Calculated properties

Calculations on Ta3Nb2VN6 (P-6) with PET-OMat-S (machine-learned potential) yield a bulk modulus B0 of 286 GPa.
Calculations on Cr replacing Mo (Cr(Mo)) (next to 3 Se and 3 Te) in MoSeTe (P-6m2) (8.33% Cr substitution) with DFT (LDA) (remark: doubtful) yield a theoretical largest gap near EF of 0.210 eV and a theoretical E_LUMO − E_HOMO of 0.210 eV.
With DFT-PBEsol, we obtain for ordered Zn0.5Cd0.5CO3 (R-3) an orientationally averaged effective hole mass (harmonic average) of 1.698 m₀, a highest Γ-point phonon frequency of the simulation cell of 1395 cm^-1 and a ΔE_mix vs. R-3c CdCO3 and R-3c ZnCO3 of -0.619 meV/atom.
With DFT-PBE, we obtain for LiSr3CaGaAs4 (Cm) a ΔE_mix vs. Cm LiCa4GaAs4 and Cm LiSr4GaAs4 of -12.67 meV/atom.